First-principles data

r²SCAN predicts that orthorhombic LiBeBN2 [Cccm, no. 66] has a formation energy of -1.08 eV atom⁻¹.
r²SCAN gives Gd2NiSb2 [P63mc] a formation energy of -1.06 eV atom⁻¹.
r2SCAN+U gives tetragonal Cs3CoF6 [I4/m, no. 87] a formation energy of -2.73 eV atom⁻¹.
r²SCAN gives tetragonal CsAg2Sb2 [P4/mmm, no. 123] a formation energy of -0.23 eV atom⁻¹.
r²SCAN gives hexagonal KLuO2 [P6_3/mmc, no. 194] a formation energy of -3.01 eV atom⁻¹.
r2SCAN+rVV10 predicts that tetragonal Li4BN2(N3) [P4/mmm, no. 123] has a formation energy of -0.63 eV atom⁻¹.
r2SCAN+rVV10 predicts that rhombohedral Sr2PCl [R-3m, no. 166] has a formation energy of -1.98 eV atom⁻¹.
r²SCAN gives monoclinic Li2Lu4O7 [C2/c, no. 15] a formation energy of -3.43 eV atom⁻¹.
GGA-PBE predicts that CsRhSb [P4/nmm] has a formation energy of -0.41 eV atom⁻¹.
r2SCAN+D4 predicts that trigonal Li4BiSe2I3 [P3m1, no. 156] has a formation energy of -1.14 eV atom⁻¹.
r2SCAN+D4 gives triclinic PN3S2Cl4 [P1, no. 1] a formation energy of -0.15 eV atom⁻¹.
r2SCAN+rVV10 gives rhombohedral H4Si6CO12 [R-3m, no. 166] a formation energy of -2.41 eV atom⁻¹.
GGA-PBE predicts that hexagonal RbAuTe [P6_3/mmc, no. 194] has a formation energy of -0.68 eV atom⁻¹.
r²SCAN gives rhombohedral LuYSeF4 [R3m, no. 160] a formation energy of -3.85 eV atom⁻¹.
GGA-PBE gives cubic Mn3SbN [Pm-3m, no. 221] a formation energy of -0.11 eV atom⁻¹.
r²SCAN gives orthorhombic Pr4Al3Si5 [Pmm2, no. 25] a formation energy of -0.71 eV atom⁻¹.